Calculated properties

LuSc7Te in P-6, no. 174
functional: r²SCAN
crystal density: 4.580 g cm⁻³
mean nearest-neighbour distance: 3.060 angstrom
lattice constant a: 8.527 angstrom
c-axis length: 3.554 angstrom
average distance from Lu to its 11 nearest neighbors: 3.250 angstrom
average distance from Sc to its 11 nearest neighbors: 3.292 angstrom

Ti2CO6 in C222, no. 21
functional: PBE
crystal density: 2.438 g cm⁻³
mean nearest-neighbour distance: 1.579 angstrom
lattice constant a: 5.482 angstrom
unit-cell edge length b: 8.751 angstrom
c-axis length: 5.785 angstrom
average distance from Ti to its 4 nearest neighbors: 1.816 angstrom